DFT results

- AgRu [R-3m]: DFT (PBEsol) ρ 11.70 g/cm³, mean nearest-neighbour distance 2.711 Å, length of lattice vector a 2.711 Å, c-axis lattice parameter 13.97 Å, shortest interatomic distance involving Ru 2.711 Å
- MgPt5Pd2 [I4/mmm]: hybrid DFT (HSE06) formation enthalpy -0.40 eV per atom
- TaMoO₅ [P4/nmm]: DFT (PBEsol) computed bandgap energy 0.00 eV
- Ca2IrZnO6 [C2/m]: PET-OMat-S (machine-learned potential) cell volume per atom 12.1 Å³ per atom
- VMnCo4Ga2 [R-3m]: DFT (r2SCAN) N(E) within ~0.4 eV of E_F 0.566 states/eV per atom, spin polarisation near the Fermi level 28.64 %, largest single-site spin moment (m_max) 3.308 Bohr magnetons
- NiZn₂Al [P6₃/mmc]: PET-OMat-S (machine-learned potential) (remark: without LO-TO splitting) highest Γ-point phonon frequency 340 cm⁻¹
- Ag₆Sn [R3̄m]: MS0 (remark: doubtful: it includes the strain energy of another functional's geometry) formation enthalpy -0.01 eV per atom
- α-triphosphorus pentanitride [C2/c]: PET-MAD-S 1.6 (machine-learned potential) formation enthalpy -0.44 eV per atom; vs experiment: P3N5 (phase not stated): formation enthalpy -0.387 eV/atom (298 K)
- Mn₄CoAl₅ [P4/mmm], biaxially strained by +1% in the (001) plane: DFT (PBEsol) N(E) within ~0.2 eV of E_F 0.491 states/eV per atom, spin polarisation near the Fermi level -27.81 %, largest single-site spin moment (m_max) 2.224 Bohr magnetons, ΔE vs. the undeformed cell 1.348 meV per atom, avg. in-plane stress (+ = tension) 1.758 GPa
- NaLaAg₂Cl₆ [R3], under 6 GPa pressure: DFT (PBEsol) (remark: doubtful: it relaxed to a cell whose proportions differ from the given one's by over 8%) directionally averaged hole effective mass (harmonic mean) 1.043 m_e
- VFeCoGa [P4/nmm]: DFT (PBEsol) N(E) within ~0.4 eV of E_F 0.843 states/eV per atom, spin polarisation near the Fermi level 26.48 %, largest single-site spin moment (m_max) 0.813 Bohr magnetons
- Tl₂PdF₃Cl [Amm2]: DFT (PBEsol) (remark: without LO-TO splitting) highest Γ-point phonon frequency 490 cm⁻¹
- PtZn₇Cd [Fmm2]: MACE-MPA-0 (machine-learned potential) formation enthalpy -0.12 eV per atom
- CsCl-type IrAl, under 4 GPa pressure: WC computed bandgap energy 0.00 eV
- W2RuCo3 [R-3m], on the lattice of Nb2RuCo3: SCAN magnetic moment 0.88 μB per atom
- Mn₄FeRu₃Ni₄Ga₄ [P4̄3m], [111] axis strained uniaxially by -0.75%: DFT (r2SCAN) magnetic moment 1.03 μB per atom
- NbPt₂Al₃ [P4/mmm]: SCAN N(E) within ~0.2 eV of E_F 0.408 states/eV per atom
- Y4SnBiS2 [P2/m]: r2SCAN+SOC formation enthalpy -1.59 eV per atom
- cadmium aluminate [Imma], +4.5% biaxial strain in (001), no Poisson relaxation: DFT (PBEsol) computed bandgap energy 1.52 eV
- Ti2NbSe3Te3 [P3m1]: rev-vdW-DF2 N(E) within ~0.2 eV of E_F 0.609 states/eV per atom
- PbO [P4/nmm]: rev-vdW-DF2 G_H 16.63 GPa, E_VRH 43.17 GPa, second-order elastic constant C11 116.2 GPa, second-order elastic constant C12 33.27 GPa, second-order elastic constant C13 13.67 GPa, second-order elastic constant C33 32.85 GPa
- In7GaP5Sb3 [R3m], -0.75% biaxial strain in the (0001) plane: DFT (r2SCAN) ΔE vs. the undeformed cell 1.229 meV per atom, avg. in-plane stress (+ = tension) -0.940 GPa
- KTlInTiCl₆ [R3], biaxially strained by +2% in the (112̄0) plane: DFT (r2SCAN) magnetic moment 0.10 μB per atom
- MnIrO₄ [P2₁]: HSE06+D3(BJ) (remark: doubtful) largest single-site spin moment (m_max) 3.253 Bohr magnetons